According to r²SCAN, an O atom (bonded to 2 In and 1 Ga; 2.89 Å from the defect) at an O vacancy (charge 0; the missing O was bonded to 3 Ga; nearest metals Ga at 1.4 Å, Ga at 1.7 Å, Ga at 2.4 Å, Ga at 3.5 Å and In at 3.6 Å) in amorphous In-Ga-Zn oxide (In:Ga:Zn = 1:4:1) (remark: such values missed their lab check; a learned potential made the glass) has a C_Q (e²qQ/h) of ¹⁷O of 5.71 MHz and an EFG asymmetry parameter η of 0.49.
At the RPBE//rev-vdW-DF2 level, Ta(CH3)3Cl2* → Ta(CH3)3Cl* + Cl* on Ta-precovered, Al-terminated Al3Ta(110) (17.9 Ta/nm²) (periodic surface cell of 1.4 square nanometres) shows an apparent activation barrier, referenced to the gas-phase reactant of -3.37 eV.
According to r²SCAN, oxygen-site nitrogen in ordered Hf0.5Zr0.5O2 [Pc, monoclinic] (2Hf+2Zr-coordinated O site (mean 2.19 Å), net spin polarization 1 μB in the +4 charge state and 0 μB in the +3 charge state) (remark: it has rearranged away from the named sites; one charge is never the lowest (negative U); from an extrapolated curve; such values missed their lab check) has a reorganisation energy λ for q = +4, starting at the q = +3 equilibrium geometry of 1.09 eV and a Huang–Rhys factor for lattice relaxation after the charge-state change +3 → +4, evaluated in charge state +4 of 29.
According to optB88-vdW//rev-vdW-DF2, the dissociation step SiH3CH3(a) → CH3(a) + SiH3(a) on the Si-terminated Mo3Si(110) slab with extra Si preadsorbed at an areal density of 8.9 nm⁻² (periodic surface cell of 1.35 square nanometres) (remark: not checked against measurements) has a ΔrE for separately adsorbed species of -0.86 eV.
At the r2SCAN ΔSCF on r2SCAN+rVV10 geometries level, a surface Ni atom (bonded to 5 Si, and to I of the adsorbate; 0.1 Å above the adsorbate-free surface's top heavy atom) beside reacted TiI4 (split into I2Ti (on Ni and Si), I (on Si) and I (on Ni)) on bare NiSi(010), in the setting Pnma, whose b is the shortest axis (coverage 0.89 per nm²) (remark: its lab check passed, but had no case like this; the thin slab distorts; the surface is metastable, as it has a lower form; its calibration, in a metal, may not carry over; other products may be lower) shows a Ni 2p3/2 binding energy (referenced to the Fermi level, calibrated to one measured line) of 852.83 eV.
At the one-shot HSE06 on r2SCAN+rVV10 orbitals and geometries level, a free-standing brookite TiO2 nanosheet with (010) faces and 6 cation layers (5 adsorbed H2O per face per 47 Å² surface unit cell, indices based on a 9.2 × 5.4 × 5.1 Å unit cell) (remark: this method missed its lab check; some molecules are loosely bound and turn easily; sensitive to the arrangement of H; the k-mesh can miss a band edge) shows an ionization energy from the bulk VBM averaged over both surfaces of 7.79 eV.
According to PBEsol ΔSCF on HSE06 geometries, an O atom (bonded to 3 Zr at 2.00 to 2.10 Å; 2.5 Å from the defect's centre; 1.5 Å into the amorphous ZrO2 from the interface) at an O vacancy (charge 0; 1.9 Å into the amorphous ZrO2 from the interface) in a stack of amorphous ZrO2 on amorphous Al2O3 (remark: atoms' shifts narrowly missed their lab check; one small model of the interface) has a change in the same atom's O 1s binding energy on introducing the defect of -0.05 eV, an initial-state term of ΔEB(O 1s) relative to the same atom in the defect-free model of 0.06 eV and a final-state contribution to the O 1s core-level shift relative to the same atom without the defect of -0.11 eV.
At the PBEsol on r2SCAN+rVV10 geometries level, a shorted capacitor of wurtzite Zn0.67Mg0.33O (0001) between Zr-ended ZrN(111) electrodes (8 cation planes thick, ordered alloy with zigzag chains of the rarer cation, rock-salt ZrN strained to fit the film, single domain) (remark: the same calculation in r2SCAN+rVV10 missed its lab check; an interface reacted; carriers spilled into the film in r2SCAN+rVV10, so barriers and fields reflect a pinned band edge, not the interface; includes any change in the interface's bonding) shows a change in electron Schottky barrier height on polarization reversal (P away from minus toward the electrode) of 0.59 eV.
At the RPBE//r2SCAN+rVV10 level, the reaction HF(g) → F(surface) + 1/2 H2(g) on ZrN(100) surface carrying 1.2 adsorbed fluorine atoms per nm², with no adsorbates beforehand (in-plane supercell area: 0.84 nm2) (remark: not checked against measurements) shows a coverage-averaged reaction energy, 0 → this coverage of -2.04 eV.
At the RPBE level, cubic AlRh [Pm-3m, cubic] ([110] tensile deformation with full transverse and shear relaxation) (remark: the same calculation in r2SCAN missed its lab check; in r2SCAN an instability sets in before the peak) shows a tensile σ_ideal (first true-stress peak) of 28.3 GPa.
At the RPBE//rev-vdW-DF2 level, SiH2I2* → SiHI2* + H* on Co-precovered, Si-terminated CoSi2(111) (5.4 Co/nm²) (periodic surface cell of 1.12 square nanometres) (remark: no saddle was found on the path; the top lies below the separated reactants or products) shows a highest energy on the proposed pathway, referenced to products adsorbed on separate slabs of 0.60 eV and an Ea,app along the proposed path (gas-phase reactant as reference) of -1.66 eV.
At the r²SCAN level, a Zn atom (bonded to 3 O and 1 H; to 5 O without the defect; 1.93 Å from the defect) at an O vacancy holding two H (charge 0; as two H on metals; the missing O was bonded to 2 Ga and 2 Zn; nearest metals Ga at 2.2 Å, Ga at 2.4 Å, Zn at 2.5 Å, Zn at 2.6 Å and Ga at 3.6 Å) in non-crystalline Ga-Zn oxide of metal composition Ga:Zn = 2:1 (remark: such values missed their lab check; a learned potential made the glass) shows a zinc-67 quadrupolar coupling C_Q of 30.1 MHz and an EFG asymmetry parameter η of 0.65.
According to PBEsol + Kubo-Greenwood, random substitution of aluminum by hafnium in tetragonal Al2Cu [I4/mcm, tetragonal] (c = 2.9/100 per lattice site, or 4% relative to Al sites only, static ions, directional average) (remark: many defects may have changed form on relaxing) has a residual resistivity ρ0 of 28.2 micro-ohm cm and a ρ_res/c (c = defect concentration) of 9.9 μΩ cm per % of sites.
According to r²SCAN, substitutional Ni on the In site at the P-core undissociated 60° dislocation in cubic InP [F-43m, cubic] (Burgers vector 1/2⟨110⟩, line along ⟨110⟩, glide plane (111), core structure: glide set, with a 5/7 ring and a single period, one defect per 16.7 Å of line) (remark: not checked against measurements) has a (0/-1) transition level above the bulk valence band maximum for the defect in bulk material of 0.40 eV.
At the r2SCAN+rVV10 level, the etch step (*O)2SiF2 + HF(g) + NH3(g) → (*O)SiF3 + *OH + NH3(g) (HF breaking the Si-O back bond, with NH3 as the proton's relay; once the site has reacted with 1 HF) on α-quartz SiO2(10-10) with 7.6 vicinal silanols per nm² (1.31 nm² cell) (remark: not checked against measurements) shows an energy of reaction for infinitely separated reactants and products of -0.17 eV, a rxn energy (sep. reactants → sep. products, best site found) of -0.63 eV and a reaction energy from separated reactants to adsorbed products of -0.84 eV.
At the ωB97M-V/SMD//B3LYP-D4 level, the aqueous cleavage of the Hf-O bond of Hf(OH)3-OY(OH)2(H2O) (a cluster model of doped or mixed HfO2) by water (3 further explicit waters, in pure water, hydrolysis) (remark: this method missed its lab check; includes the metal's uptake of water; the metal may hold too few waters; forms with a further bridge, which can be much lower, were left out) shows a ΔGTS relative to the free reactants for Hf–O bond scission at 25 °C of -68.5 kJ/mol and a Gibbs free energy of the product complex relative to the separated reactants at 25 °C of -81.7 kJ/mol.
At the RPBE on r2SCAN geometries level, nickel-site tungsten in cubic Ni3Si [Pm-3m, cubic] (chemical potentials bounded by the elemental phases or spontaneous vacancy formation, competing compounds not considered) (remark: not checked against measurements) shows a solution energy of W under Ni-rich conditions, relative to bulk W of 1.67 eV and a solution energy of W under Si-rich conditions, relative to bulk W of 1.10 eV.
At the r²SCAN level, an additional C atom in a-Ru37Ta37N26 (one cell, highest saddle on the easiest endless route, nearby Ru at 1.83, 1.88, 2.02, 2.11 Å, excluding ZPE) (remark: not checked against measurements; an unconverged hop may be higher; for H in metallic glasses such barriers are mostly above the measured ones; a learned potential made the glass) shows an activation energy of permeation per atom, from diamond of 1.58 eV and a diffusion energy barrier of 1.96 eV.
According to LAK on r2SCAN geometries, an O atom (bonded to 2 Ga and 1 Zn; 3.77 Å from the defect) at interstitial H (charge +1; as a hydroxyl; nearest metals Ga at 2.5 Å, Ga at 2.5 Å, Ga at 2.8 Å, Zn at 3.1 Å and Zn at 3.3 Å) in non-crystalline Ga-Zn oxide of metal composition Ga:Zn = 5:1 (remark: such values missed their lab check; a learned potential made the glass) has a C_Q (e²qQ/h) of ¹⁷O of 5.65 MHz.
At the rev-vdW-DF2 level, an ordered monolayer of the alkene C14H28 (Si-H* + R-CH=CH2 → Si-CH2CH2R*, R = dodecyl) on H-passivated Si(110) surface with one H per top-layer Si (2-molecule cell, 4.79 molecules/nm²) (remark: this kind of calculation missed its lab check; such tilts were far too large) shows an average chain tilt angle with respect to the surface normal of 35 degrees.
According to HSE06 band edges on the r2SCAN+rVV10 line-up, an MFM capacitor at V = 0 (film: Pca21 ZrO2 (001), both electrodes: TiN (111) with Ti termination) (8 cation planes thick, rock-salt TiN strained to fit the film, abrupt single-domain model, polarization counted from cubic fluorite, with 1/2 N added for each outermost cation at its top interface, polarized toward the top interface) (remark: this method missed its lab check) has an n-type Schottky barrier with polarisation pointing away from the interface of 1.33 eV, an electron Schottky barrier height with polarization pointing toward the interface of 0.92 eV, a hole barrier height for polarization directed away from the interface of 4.23 eV and a p-type Schottky barrier with polarisation pointing towards the interface of 4.63 eV.
At the r²SCAN level, interstitial H near the interface of Si3N4 on the polar faces of GaN (defect 3.7 Å deep in GaN from interface 1, gallium face (0001) in contact with Si3N4, attached to 1 N when its charge is +1 and 2 Ga when it is -1) (remark: one site in one model; a metastable level in HSE06; the H stays a proton, with its electrons on the stack's own atoms; its depth differs with its charge; the same calculation in HSE06 missed its lab check) shows an ε(0/-1) − E_VBM, GaN of 1.84 eV.
According to rev-vdW-DF2, CH3 adsorbed on Al-terminated Al3Ti(110) precovered with 17.1 Al per nm² (1.4 nm² cell) has a q_ads (Bader) of -0.70 e, a Δφ on adsorption of 0.04 eV and a highest harmonic vibrational frequency of the adsorbate of 3010 1/cm.
According to HSE, titanium-site chromium in antiferrodistortive TiSrO3 (total spin moment of 0 μB in the +2 charge state and 1 μB in the +1 charge state) (remark: the same atoms are lower as another defect; depends on the cell's size; may include a distortion of the host itself; such values missed their lab check) has an emission linewidth at 0 K for electron capture by the +2 charge state of 0.54 eV.